Relaxed structures from a DFT study of Hf on Al's site next to La on Al's site in Al2O3 (R-3c)

They can include metastable forms, forms that only their symmetry keeps from distorting, and reference structures, such as a clean host or a free molecule. Many lattices were held, and may come from another functional. Learned potentials proposed many of the starting structures, and made any amorphous part.

A supercell with the defect (74 Al, 1 Hf, 1 La and 114 O atoms, net moment 1 μB), relaxed in HSE06:
190
Lattice="4.7596 10.9917 -4.3321 7.1393 -9.6178 -4.3321 -11.8989 -1.374 -4.3321" pbc="T T T"
Al 0.093 0.003 -11.083
Al 0.1 -2.811 -10.624
Al 2.437 1.405 -10.584
Al -2.375 1.491 -10.624
O -0.927 -4.14 -9.765
O -3.332 -3.255 -9.782
O 1.722 -2.892 -9.763
O -0.274 -1.259 -9.782
O -3.531 0.392 -9.782
O -0.71 1.267 -9.764
O -3.114 2.937 -9.764
O -0.923 4.129 -9.755
O -3.117 5.408 -9.759
O -3.099 -5.538 -9.713
O 4.053 -1.257 -9.749
O 6.244 -0.002 -9.729
O 1.587 0.085 -9.713
O 4.073 1.272 -9.749
O 1.659 2.865 -9.743
La -2.379 -1.374 -9.325
Al -4.774 -5.518 -8.913
Al 0.016 -5.508 -8.905
Al 2.407 -1.376 -8.912
Al 7.141 -1.403 -8.921
Al -4.771 2.772 -8.912
Al 0.003 2.767 -8.905
Al 4.772 2.755 -8.898
Al -2.396 6.873 -8.906
Al -4.756 -8.253 -8.426
Al -2.392 -4.258 -8.408
Al 2.405 -4.136 -8.44
Al 4.767 0.007 -8.426
Al 9.52 0 -8.428
Al -4.87 0.079 -8.408
Al 0.125 0.057 -8.408
Al 2.383 4.116 -8.416
Al -2.379 4.15 -8.44
Al -4.735 8.248 -8.442
O -3.818 -9.615 -7.588
O -1.647 -8.359 -7.572
O -6.416 -8.342 -7.592
O -4.043 -6.784 -7.565
O 0.736 -6.772 -7.58
O -1.439 -5.562 -7.569
O -6.23 -5.502 -7.6
O 3.31 -5.499 -7.589
O -4.058 -4.276 -7.565
O 0.771 -4.277 -7.588
O 5.487 -4.244 -7.59
O -6.468 -2.65 -7.588
O 7.843 -2.665 -7.643
O 3.122 -2.645 -7.6
O 0.974 -1.377 -7.565
O 5.674 -1.386 -7.592
O -6.475 -0.094 -7.569
O 3.138 -0.11 -7.564
O -4.053 1.531 -7.565
O 0.777 1.533 -7.569
O 5.478 1.5 -7.588
O -6.232 2.772 -7.565
O -1.44 2.805 -7.588
O 3.304 2.753 -7.572
O 8.05 2.784 -7.643
O -4.029 4.025 -7.6
O 0.738 4.023 -7.58
O 5.478 4.025 -7.586
O -6.395 5.606 -7.592
O -1.651 5.615 -7.589
O 3.105 5.607 -7.569
O -3.826 6.873 -7.59
O 0.918 6.862 -7.551
O -6.372 8.124 -7.643
O -1.651 8.131 -7.572
O -4.011 9.731 -7.586
O -1.54 -2.877 -7.545
O 10.417 -1.351 -7.492
O -4.1 -1.349 -7.545
O 7.901 -0.101 -7.492
O -1.498 0.104 -7.545
O 10.241 1.452 -7.492
Al 9.476 -2.83 -6.751
Al 7.091 1.453 -6.751
Al -2.391 -6.889 -6.723
Al 2.381 -6.864 -6.741
Al -7.15 -6.831 -6.748
Al -4.864 -2.795 -6.73
Al 0.094 -2.816 -6.73
Al 4.733 -2.777 -6.748
Al -7.149 1.394 -6.723
Al 2.403 1.373 -6.723
Al -2.367 1.488 -6.73
Al -4.72 5.487 -6.748
Al -0.005 5.493 -6.741
Al 4.757 5.505 -6.737
Al -2.369 9.616 -6.737
Al -4.759 -5.505 -6.256
Al 4.759 -5.503 -6.265
Hf -2.379 -1.374 -6.329
Al 2.388 -1.369 -6.256
Al 7.036 -1.429 -6.292
Al -9.52 2.684 -6.252
Al -4.767 2.752 -6.256
Al 4.706 2.781 -6.252
Al -2.372 6.873 -6.265
Al 7.134 6.874 -6.265
Al 2.384 -9.609 -6.246
Al -0.003 -5.523 -6.249
Al -7.16 -1.357 -6.249
Al 0.026 2.758 -6.249
Al 2.371 6.868 -6.246
O 4.036 -9.735 -5.401
O 6.396 -8.154 -5.397
O 1.649 -8.127 -5.415
O -0.922 -6.882 -5.402
O 3.836 -6.859 -5.43
O -3.105 -5.627 -5.407
O 1.649 -5.616 -5.415
O 6.405 -5.63 -5.417
O -5.545 -4.038 -5.425
O -0.7 -4.04 -5.375
O 4.016 -4.03 -5.427
O -3.41 -2.894 -5.386
O 1.511 -2.784 -5.425
O 6.154 -2.793 -5.431
O -8.068 -2.741 -5.416
O -10.242 -1.486 -5.415
O -5.527 -1.494 -5.375
O -0.547 -1.507 -5.387
O 4.026 -1.491 -5.423
O -7.878 0.118 -5.402
O 1.667 0.123 -5.407
O 6.398 0.125 -5.432
O -3.18 0.279 -5.387
O -10.453 1.333 -5.416
O -5.698 1.381 -5.407
O -0.909 1.413 -5.375
O 3.829 1.378 -5.411
O -7.866 2.627 -5.411
O 1.663 2.643 -5.402
O -3.103 2.7 -5.425
O 6.273 2.705 -5.381
O -5.481 4.231 -5.423
O -0.719 4.236 -5.416
O 4.002 4.264 -5.416
O -3.276 5.492 -5.427
O 1.455 5.491 -5.415
O 6.202 5.512 -5.417
O -0.737 6.751 -5.43
O 4.02 6.782 -5.397
O 1.655 8.362 -5.401
O 6.422 8.352 -5.43
O 3.831 9.617 -5.401
Al 4.734 -8.23 -4.589
Al -2.375 -4.16 -4.55
Al 2.387 -4.138 -4.574
Al -9.518 -0.013 -4.566
Al -4.794 0.015 -4.55
Al 0.031 0.023 -4.55
Al 4.742 -0.007 -4.573
Al -2.368 4.135 -4.574
Al 2.369 4.129 -4.566
Al 4.785 8.259 -4.589
Al 2.364 -6.851 -4.11
Al -4.774 -2.768 -4.078
Al 0.025 -2.751 -4.078
Al 4.736 -2.763 -4.108
Al -7.145 1.375 -4.084
Al -2.389 1.397 -4.078
Al 2.384 1.379 -4.084
Al -0.007 5.473 -4.11
Al 4.75 5.498 -4.094
O 3.101 -5.377 -3.258
O -1.652 -2.859 -3.255
O 3.103 -2.864 -3.256
O -4.028 -1.261 -3.255
O -1.457 -0.002 -3.255
O 0.915 4.105 -3.254
O 3.102 5.367 -3.256
O 0.924 -4.122 -3.239
O 0.739 -1.263 -3.219
O -6.215 0.004 -3.237
O 3.287 0.001 -3.247
O -4.034 1.271 -3.219
O 0.732 1.259 -3.237
O -1.651 2.861 -3.24
O 3.104 2.858 -3.24
Al -2.379 -1.374 -2.421
Al 2.385 -1.377 -2.409
Al -0.006 2.74 -2.405
Al 0.007 -0.007 -1.914
